Computed values

Within DFT (r2SCAN), CaSnF6 (#225) is found to have a theoretical E_g^dir of 6.670 eV. RbLiCdTe2 (#119) was studied in DFT (PBEsol), where its hole conductivity effective mass (directional harmonic mean) equals 0.372 m_0, its Voigt–Reuss–Hill shear modulus equals 10.55 GPa, its Hill Young's modulus E_H equals 27.01 GPa, its second-order elastic constant C11 equals 46.67 GPa and its second-order elastic constant C12 equals 7.15 GPa.